DFT results

C10H10Br4 in No. 14, P = 6 GPa / r2SCAN+D3(BJ) / longest Br–X distance (X = first-shell neighbor): 1.975 Å / change in cell volume: -19.38 %
C10H4Br4N2 in No. 9, P = 2 GPa / r2SCAN+D3(BJ) / longest Br–X distance (X = first-shell neighbor): 1.899 Å / change in cell volume: -11.63 %
Br in Cmce / HSE06+D3 / longest Br–X distance (X = first-shell neighbor): 2.303 Å
C11H8BrN3O in No. 2, P = 1 GPa / HSE06+D3 / longest Br–X distance (X = first-shell neighbor): 1.882 Å / change in cell volume: -7.171 %